Calculations on β-lithium vanadium oxyphosphate (at 300 kelvin) with r2SCAN+U yield a lattice thermal conductivity within one 100 nm grain (a) of 2.4 W/(m K), a lattice thermal conductivity within one 100 nm grain (b) of 4.1 W/(m K) and a lattice thermal conductivity within one 100 nm grain (c) of 2.8 W/(m K).